Computed values

cubic Cu₄CoTa in F-43m, No. 216
functional: PBEsol
cell volume per atom: 12.0 A^3/atom

tetragonal Al₄FeMn₃ in P4/mmm, No. 123, -4.5% strain applied along the [001] axis
functional: LDA
energy difference ΔE with respect to the unstrained lattice: 6.877 meV per atom
stress along the uniaxial loading direction (positive for tension): -2.517 GPa